formula, space group, case, theory, remark, result
Co2Mn3O8, P63mc, -, LDA, not the ground state; doubtful: it includes the strain energy of another functional's geometry, enthalpy of formation -1.69 eV/atom
Ga3Al2P3As2, Imm2, on the lattice of In3Al2P3As2, HSE06, -, calculated band gap E_g 1.40 eV
orthorhombic Ag2HgSiTeSe3, No. 31, -, MACE-MPA-0 (machine-learned potential), -, transverse elastic wave velocity in the polycrystal 1.405 km/s; Θ_D (elastic) 154.5 K
cubic Sc2SnSe4, No. 227, -, TM, -, directional harmonic mean hole mass ⟨1/m_h*⟩⁻¹ 0.434 m_0
ZrNiSi, Pnma, -, PBEsol, -, "DOS within ~0.4 eV of E_F 0.484 states/eV per atom; Voigt–Reuss–Hill shear modulus 106.1 GPa; aggregate Young's modulus Y (VRH) 265.1 GPa; Poisson's ratio (Voigt–Reuss–Hill average) 0.249; speed of sound (longitudinal, polycrystalline) 6.858 km/s; transverse elastic wave velocity in the polycrystal 3.967 km/s"
RbScGeCl6, P312, -1.5% biaxial strain in the (10-10) plane, HSE06, -, calculated band gap E_g 4.42 eV
tetragonal VGa3, No. 139, -, LDA, doubtful: it includes the strain energy of another functional's geometry, enthalpy of formation -0.20 eV/atom
cubic ScRuRhGa, No. 216, -, TPSS, -, enthalpy of formation -0.73 eV/atom
tetragonal NaCdAsO4, No. 82, -, r2SCAN, -, "softest optical mode frequency at q = 0 (negative if unstable) 96.22 cm-1; relative permittivity ε_r (electronic contribution, averaged over directions) 2.744; direction-averaged n(0) 1.657; refractive index difference n_e − n_o 0.075"
orthorhombic Ga5PAs3Sb, No. 44, -, PET-MAD-S 1.6+D3(BJ) (machine-learned potential), without LO-TO splitting, maximum zone-center phonon frequency (no LO-TO splitting) 350 cm-1
CoAlSi, P21/m, -, r2SCAN, without LO-TO splitting, maximum zone-center phonon frequency (no LO-TO splitting) 460 cm-1
cubic TaCu2Al, No. 225, -, vdW-DF3-opt2, -, bulk modulus B_0 171 GPa